Simulation summary

Formula; Symmetry; Case; Theory; Surface energy γ [J/m^2]
C6O2F4; P21/c; (001) surface; r2SCAN+rVV10; 0.15
orthorhombic Nd₂Co₂Ga(013) slab; #71; -; r2SCAN meta-GGA; 1.10
cubic Ti₆Rh₇Ga₁₆(211) slab; #225; -; r2SCAN meta-GGA; 1.51
cubic TiRh₂Be(331) slab; #225; -; r2SCAN meta-GGA; 2.78